Calculated properties

compound; theory; interfacial separation [Å]
RuAl (110) on a KBr (001) (rock salt structure) substrate; r²SCAN+rVV10; 2.93